Simulation summary

## PtNb₇ [I4/mmm]
PBEsol results
E_form: -0.20 eV atom⁻¹

## Ta₂SiC [P6₃/mmc]
HSE06 results
E_form: -0.64 eV atom⁻¹

## GaNb₄Si [I422]
HSE06 results
E_form: -0.52 eV atom⁻¹

## InCuAgSc [F-43m]
r2SCAN results
E_form: -0.32 eV atom⁻¹

## Sr₄Ba₃O₇ [Immm]
MACE-MPA-0 (machine-learned potential) results
E_form: -2.71 eV atom⁻¹

## Fr₆Te₂SeS [P3]
PBEsol results
E_form: -0.93 eV atom⁻¹

## La2CoGaSb [P4/mmm]
r2SCAN results
E_form: -0.75 eV atom⁻¹

## In₂MgO₄ [Cmcm]
HSE06 results
E_form: -1.82 eV atom⁻¹

## AlIr₂HfCa [I-4m2]
WC results
E_form: -0.73 eV atom⁻¹

## Al₅RhMoNb [Pmm2]
PBEsol results
E_form: -0.40 eV atom⁻¹

## In₄Ca₂SO₇ [R3m]
LDA results
remark: doubtful: it includes the strain energy of another functional's geometry
E_form: -2.05 eV atom⁻¹

## MgV2S4O2 [Cm]
PBEsol results
E_form: -1.25 eV atom⁻¹

## SnKH [P2₁/m]
r2SCAN results
E_form: -0.27 eV atom⁻¹

## SnGeSb₂S₅ [R3m]
LDA results
E_form: -0.48 eV atom⁻¹

## Hf₂N₂Se [P-3m1]
r2SCAN results
remark: doubtful
E_form: -1.88 eV atom⁻¹

## AgRbS [P-6m2]
LDA results
E_form: -0.73 eV atom⁻¹

## Cr₂Te₃Se [P2₁]
SevenNet-0 (machine-learned potential) results
E_form: -0.25 eV atom⁻¹

## Mg3Zn4S5Se2 [R3m]
r2SCAN results
E_form: -1.19 eV atom⁻¹

## InLaLi₂O₄ [I-42m]
r2SCAN results
E_form: -2.45 eV atom⁻¹

## PdScAs [F-43m]
r2SCAN results
E_form: -1.15 eV atom⁻¹

## Mo₆Ge₂P [P-62m]
HSE06 results
remark: doubtful: it includes the strain energy of another functional's geometry
E_form: -0.18 eV atom⁻¹

## Mg₂Na₂SbAs [P4/nmm], 2 + 2 superlattice
BEEF-vdW results
E_form: -0.55 eV atom⁻¹

## Al₂Cu₂PtIrZr₂ [P-4m2]
PET-MAD-S 1.6 (machine-learned potential) results
E_form: -0.74 eV atom⁻¹

## TiRu4Al3 [P4/mmm]
SCAN results
E_form: -0.91 eV atom⁻¹